DFT results

## initially bare monoclinic HfO2(-111), then modified (added HCl: 3.1 per nm²), recoil ejection of HfCl from the surface, kick along the outward normal to the group HfCl as a whole, which has 5 Hf-O bonds to the surface and whose Hf lies 2.47 Å below the highest atom, 1.31 nm² cell at 0 K
RPBE on r²SCAN geometries results
remark: not checked against measurements
frozen-geometry removal energy E_rem of neutral HfCl: 17.60 eV